Task: estimate the r2SCAN result for the (101) surface of RaNiSi (space group Pnma) (no spin).
Answer: surface energy γ 0.64 J/m2

Task: estimate the PBE result for hexagonal In₃Y₅(0001) surface (space group P6₃/mcm, hexagonal).
Answer: surface energy γ 0.94 J/m2